{"compound": "Al2RhCo", "space_group": "P4/mmm", "system": "(110) facet, film thickness 8.3 Å", "method": "DFT-PBE", "near-Fermi-level density of states (DOS, window half-width ≈ 0.2 eV) [states/eV per atom]": 0.498, "spin polarization around the Fermi energy [%]": -20.11, "maximum local spin moment [μ_B]": 0.486}
{"compound": "PdFe", "space_group": "R-3m", "system": "(11-20) facet, film thickness 5.4 Å", "method": "DFT-PBE", "near-Fermi-level density of states (DOS, window half-width ≈ 0.2 eV) [states/eV per atom]": 0.879}
{"compound": "CuAl2-type NiTa2", "system": "(101) facet, film thickness 7.5 Å", "method": "DFT (LDA)", "near-Fermi-level density of states (DOS, window half-width ≈ 0.2 eV) [states/eV per atom]": 1.133}
{"compound": "WTaSi4", "space_group": "Cmmm", "method": "optB86b-vdW", "near-Fermi-level density of states (DOS, window half-width ≈ 0.2 eV) [states/eV per atom]": 0.239}